Computed values

Formula & System & Theory & Result \\
\hline
clean Rh(111) & ordered monolayer of the thiol C7H8S (R-SH → RS* + ½ H2, R = benzyl), coverage 4.02 molecules nm⁻², 2 per surface cell & rev-vdW-DF2 & mean number of bonds to the surface 3 per molecule; mean bond length from the molecule's S to the surface's Rh 2.46 Å \\
bare TiC(100) & ordered monolayer of the phosphonic acid C6H7O3P (R-PO(OH)2 → RPO3H* + ½ H2, R = phenyl), 3.57 molecules per nm², 1 per cell & rev-vdW-DF2 & mean number of bonds to the surface 2 per molecule; mean bond length from the molecule's O to the surface's Ti 2.05 Å \\